Computed values

Within HSE06, a neutral niobium vacancy defect (v(Nb)) in Nb2Pt9Au (P4/mmm) (24 atoms per supercell) is found to have an electronic density of states near the Fermi level (within about 0.4 eV) of 0.593 states/eV per atom. Within PBEsol, a neutral sulfur vacancy defect (Va(S)) (site 1 of 4) in KV5S8 (C2/m) (28 atoms per supercell) is found to have an electronic density of states near the Fermi level (within about 0.4 eV) of 0.648 states/eV per atom, a near-EF spin polarization of -2.11 %, a total spin moment ms of the cell of 0.969 μB and a maximum spin magnetic moment on a single atom of 0.593 μB. A neutral iridium vacancy defect (v(Ir)) in LaIrAl6 (P4/mmm) (32 atoms per supercell) was studied in r2SCAN+SOC, where its electronic density of states near the Fermi level (within about 0.4 eV) equals 0.302 states/eV per atom. Within PBEsol, zinc-site aluminum (Al(Zn)) in VNi2Zn (P4/mmm) (on 1 of 8 sublattice sites) is found to have an electronic density of states near the Fermi level (within about 0.4 eV) of 0.717 states/eV per atom. When MnCo2Sn (L2_1, Fm-3m) is measured, the ordered moment is 4 μB (for Mn). Within r2SCAN, MnCo2Sn (P4/mmm) is found to have an electronic density of states near the Fermi level (within about 0.4 eV) of 0.733 states/eV per atom, a near-EF spin polarization of -11.47 % and a maximum spin magnetic moment on a single atom of 3.486 μB. Within BLYP, platinum-site palladium (Pd(Pt)) in Ca3Pt2In3 (P31m) (on 1 of 6 sublattice sites) is found to have an electronic density of states near the Fermi level (within about 0.4 eV) of 0.553 states/eV per atom. Within PBEsol, a neutral cerium vacancy defect (v(Ce)) in CeCo3B2 (P6/mmm) (36 atoms per supercell) is found to have an electronic density of states near the Fermi level (within about 0.4 eV) of 0.762 states/eV per atom. Within MS1, hP12-tungsten diboride (P63/mmc) is found to have an electronic density of states near the Fermi level (within about 0.4 eV) of 0.256 states/eV per atom. A neutral tungsten vacancy defect (v(W)) (site 1 of 3) in Ta6W5Ru (Immm) (24 atoms per supercell) was studied in SOGGA, where its electronic density of states near the Fermi level (within about 0.4 eV) equals 0.682 states/eV per atom. Hf12Ta8Ga11Ge (Amm2) was studied in LDA, where its electronic density of states near the Fermi level (within about 0.4 eV) equals 0.521 states/eV per atom. Within PBEsol, phosphorus-site arsenic (As(P)) in Nb2CP MAX phase (dopant: As, 12.5%) is found to have an electronic density of states near the Fermi level (within about 0.4 eV) of 0.340 states/eV per atom. Within PBEsol, aluminum-site gold (Au(Al)) in manganese aluminum (MnAl) (P4/mmm) (on 1 of 16 sublattice sites) is found to have an electronic density of states near the Fermi level (within about 0.4 eV) of 0.610 states/eV per atom, a near-EF spin polarization of -36.62 %, a total spin moment ms of the cell of 36.99 μB and a maximum spin magnetic moment on a single atom of 2.368 μB. Within r2SCAN, copper-site tungsten (W(Cu)) (site 2 of 2) in Cu3AsSe4 (I-42m) (on 1 of 12 sublattice sites) is found to have an electronic density of states near the Fermi level (within about 0.4 eV) of 0.381 states/eV per atom. Neutral magnesium on the zinc site (Mg(Zn)) in MgScAu4Zn2 (R-3m) (32 atoms per supercell) was studied in optB88-vdW, where its electronic density of states near the Fermi level (within about 0.4 eV) equals 0.358 states/eV per atom. Gallium-site mercury (Hg(Ga)) in Ti6Ga2N (P4/mmm) (on 1 of 8 sublattice sites) was studied in HSE06, where its electronic density of states near the Fermi level (within about 0.4 eV) equals 0.648 states/eV per atom. A neutral silver vacancy defect (v(Ag)) (site 1 of 3) in LaAg5Zn7 (C2) (26 atoms per supercell) was studied in HSE06, where its electronic density of states near the Fermi level (within about 0.4 eV) equals 0.309 states/eV per atom. Within BEEF-vdW, tin-site thallium (Tl(Sn)) (site 3 of 3) in Sn3Ge4 (P-1) (on 1 of 12 sublattice sites) is found to have an electronic density of states near the Fermi level (within about 0.4 eV) of 0.137 states/eV per atom. A neutral copper interstitial (Cu(i)) in MoVS3Se (Pmm2) (24 atoms per supercell) was studied in r2SCAN, where its electronic density of states near the Fermi level (within about 0.4 eV) equals 0.413 states/eV per atom. Within HSE06, Nb2B3 (C2/c) is found to have an electronic density of states near the Fermi level (within about 0.4 eV) of 0.238 states/eV per atom. Niobium-site tungsten (W(Nb)) in TiNbGe (I4/mmm) (on 1 of 10 sublattice sites) was studied in r2SCAN, where its electronic density of states near the Fermi level (within about 0.4 eV) equals 0.531 states/eV per atom. Scandium-site lanthanum (La(Sc)) (14-fold site) in Sc3CAs (Cmcm) (dopant: La, 8.33%) was studied in optPBE-vdW, where its electronic density of states near the Fermi level (within about 0.4 eV) equals 0.808 states/eV per atom. Within PBEsol, a neutral iron vacancy defect (v(Fe)) (site 1 of 6) in Fe14ZnGe (Cmmm) (32 atoms per supercell) is found to have an electronic density of states near the Fermi level (within about 0.4 eV) of 0.948 states/eV per atom, a near-EF spin polarization of -4.27 %, a total spin moment ms of the cell of 58.73 μB and a maximum spin magnetic moment on a single atom of 2.473 μB. Within HSE06, Sr4Zn3Ga (Pmm2) is found to have an electronic density of states near the Fermi level (within about 0.4 eV) of 0.664 states/eV per atom. Within rev-vdW-DF2, In substituting for Mg (next to 4 Mg and 12 Zn) in Mg3TiZn8 (P3m1) (1 in 9) is found to have an electronic density of states near the Fermi level (within about 0.4 eV) of 0.518 states/eV per atom. Within LDA, a neutral O interstitial in Cs2TaBr6 (Fm-3m) (36-atom cell) is found to have an electronic density of states near the Fermi level (within about 0.4 eV) of 0.595 states/eV per atom. Within r2SCAN+rVV10, vanadium-site iron (Fe(V)) (5-fold site) in V4N3 (I4/mmm) (on 1 of 20 sublattice sites) (remark: doubtful) is found to have an electronic density of states near the Fermi level (within about 0.4 eV) of 0.558 states/eV per atom, a near-EF spin polarization of 4.20 %, a total spin moment ms of the cell of 6.053 μB and a maximum spin magnetic moment on a single atom of 3.097 μB. Sulfur-site selenium (Se(S)) (site 1 of 8) in TaW2MoS8 (Cm) (on 1 of 32 sublattice sites) was studied in HSE06+D3(BJ), where its electronic density of states near the Fermi level (within about 0.4 eV) equals 0.175 states/eV per atom. Within r2SCAN, TaCu2Co3Al3 (Amm2) is found to have an electronic density of states near the Fermi level (within about 0.4 eV) of 0.588 states/eV per atom. TiMo3S4Se2Te2 (Cm) was studied in vdW-DF, where its electronic density of states near the Fermi level (within about 0.4 eV) equals 0.482 states/eV per atom. Palladium-site gold (Au(Pd)) in CsCl-type ScPd (on 1 of 16 sublattice sites) was studied in PBEsol, where its electronic density of states near the Fermi level (within about 0.4 eV) equals 0.719 states/eV per atom. Within PBEsol, Y2Cr2CoAl (C2/m) is found to have an electronic density of states near the Fermi level (within about 0.4 eV) of 1.233 states/eV per atom. Molybdenum-site bismuth (Bi(Mo)) (site 3 of 3) in Mo7CrN8 (P3m1) (on 1 of 14 sublattice sites) was studied in PBEsol, where its electronic density of states near the Fermi level (within about 0.4 eV) equals 0.473 states/eV per atom, its near-EF spin polarization equals -5.16 %, its total spin moment ms of the cell equals 1.301 μB and its maximum spin magnetic moment on a single atom equals 0.981 μB.